Formula  Space group  System  Theory  a [angstrom]  Lattice constant c [angstrom]  Crystallographic density Dx [g/cm3]  Average nearest-neighbor distance [angstrom]  Average distance from the Hf site to its first coordination shell [angstrom]
Na2La2Hf3O10  I4/mmm  2 GPa  PBEsol  3.982  29.81  7.159  2.080  2.017